Computed values

[LDA] TaNb2Co6Cu3 in Immm: density of states within about 0.4 eV of the Fermi energy = 0.577 states/eV per atom
[r²SCAN+rVV10] ScZrFeCo in P4mm: density of states within about 0.4 eV of the Fermi energy = 0.426 states/eV per atom
[SCAN] Ti2Nb2Ru in R-3m: density of states within about 0.4 eV of the Fermi energy = 1.036 states/eV per atom
[PBEsol] LaCuO3 in R-3c: density of states within about 0.4 eV of the Fermi energy = 0.263 states/eV per atom
[r²SCAN] CrFe5Ir2N2 in I4/mmm (remark: doubtful: two programs disagree under PBEsol): density of states within about 0.4 eV of the Fermi energy = 0.650 states/eV per atom
[optB86b-vdW] Sc2Co3Ir in R-3m: density of states within about 0.4 eV of the Fermi energy = 1.249 states/eV per atom
[rev-vdW-DF2] V3Cr2W7 in Immm: density of states within about 0.4 eV of the Fermi energy = 0.533 states/eV per atom
[PBEsol] Ru2CuAl3 in P4/mmm: density of states within about 0.4 eV of the Fermi energy = 0.418 states/eV per atom, maximum zone-centre phonon frequency ω_max of the modelled cell = 385.0 cm^-1